First-principles data

Calculations on the Ag<sub>Pd</sub> defect in Hf<sub>2</sub>PdCu<sub>2</sub> [P4/mbm, No. 127] (site fraction 1/6) with r2SCAN+rVV10 yield a ΔE<sub>sub</sub> of 1.11 eV. Calculations on the Sb<sub>Sn</sub> defect in strontium stannate [R-3c, No. 167] (site fraction 1/8) with vdW-DF2 yield a ΔE<sub>sub</sub> of 0.90 eV. With r2SCAN+rVV10, we obtain for the Pd<sub>Rh</sub> defect in Zr<sub>2</sub>NbRh [P4/mmm, No. 123] (site fraction 1/8) a ΔE<sub>sub</sub> of 0.23 eV. With SevenNet-0 (machine-learned potential), we obtain for the Pb<sub>Ta</sub> defect (next to 4 Mo and 4 W) in ordered TaW<sub>0.75</sub>Mo<sub>0.25</sub> [Pmmm, No. 47] (site fraction 1/16) a ΔE<sub>sub</sub> of 2.67 eV. With r2SCAN+D3(BJ), we obtain for the N<sub>S</sub> defect (site 2 of 2) in Al<sub>2</sub>S<sub>2</sub>ClBr [Cm, No. 8] (site fraction 1/12) (remark: doubtful) a ΔE<sub>sub</sub> of 2.38 eV. With PET-OMAD-S (machine-learned potential), we obtain for Cd substituting for Zn (site 2 of 3) in BaZn5 [Cmcm] (1 in 20) a ΔE<sub>sub</sub> of 0.18 eV. Calculations on Ge substituting for Si in CaMnRuSi2 [I-4m2] (1 in 10) with r2SCAN meta-GGA yield a ΔE<sub>sub</sub> of 0.24 eV. With r2SCAN meta-GGA, we obtain for the Hf<sub>Sn</sub> defect in diamond cubic tin (site fraction 1/32) a ΔE<sub>sub</sub> of 1.88 eV. Calculations on As substituting for Bi in NaMnBi [P4/nmm] (1 in 8) with MACE-MPA-0 (machine-learned potential) yield a ΔE<sub>sub</sub> of -0.80 eV. Calculations on the Re<sub>Ti</sub> defect in 1T-titanium disulfide (site fraction 1/9) with r2SCAN+D3(BJ) yield a ΔE<sub>sub</sub> of 3.88 eV. With r2SCAN+rVV10, we obtain for the Te<sub>Si</sub> defect in hexagonal molybdenum disilicide (site fraction 1/18) a ΔE<sub>sub</sub> of 4.54 eV. Calculations on the Al<sub>Ge</sub> defect (site 6 of 8) in SnGe<sub>8</sub>Si<sub>3</sub> [P1, No. 1] (site fraction 1/16) with HSE06 hybrid DFT (remark: doubtful: it includes the strain energy of another functional's geometry) yield a ΔE<sub>sub</sub> of 0.62 eV. With SCAN, we obtain for the Te<sub>Se</sub> defect (site 2 of 5) in Zr<sub>2</sub>Sn<sub>2</sub>S<sub>3</sub>Se<sub>5</sub> [P3m1, No. 156] (site fraction 1/20) (remark: doubtful: it includes the strain energy of another functional's geometry) a ΔE<sub>sub</sub> of 0.93 eV. Calculations on the Pb<sub>Ti</sub> defect in L12 TiPt<sub>3</sub> (site fraction 1/8) with MACE-MPA-0 (machine-learned potential) yield a ΔE<sub>sub</sub> of 3.10 eV. Calculations on the Se<sub>Te</sub> defect (4-fold site) in dithallium tritelluride [C2/m, No. 12] (site fraction 1/18) with GGA-PBEsol (remark: doubtful) yield a ΔE<sub>sub</sub> of 0.10 eV. Calculations on the Hg<sub>Ga</sub> defect in YCoGa [P31m, No. 157] (site fraction 1/9) with PET-OMAD-S (machine-learned potential) yield a ΔE<sub>sub</sub> of 0.67 eV.